DFT results

Ge₂BiSbTe₅ (Cm), biaxially strained by -1.5% in the (001) plane by r2SCAN -> elastic strain energy 4.253 meV per atom, average in-plane stress (tensile positive) -1.381 GPa